Calculated properties

Task: estimate the r2SCAN with semicore states result for a Zn atom (bonded to 4 O at 1.95 to 2.12 Å) in a-InGaZnO4 (low density, 4.75 g/cc) (defect-free quenched configuration #6) (remark: such values missed their lab check; a learned potential made the glass).
Answer: ⁶⁷Zn C_Q 27.3 MHz